Computed values

Task: estimate the PBEsol result for the zirconium nitride Zr₂N (R3̄m, #166).
Answer: formation energy -1.34 eV per atom

Q: What does r²SCAN give for ordered Cd₀.₂₅Hg₀.₅Zn₀.₂₅Te (Amm2, #38)?
A: The volume is 33.6 Å³ per atom.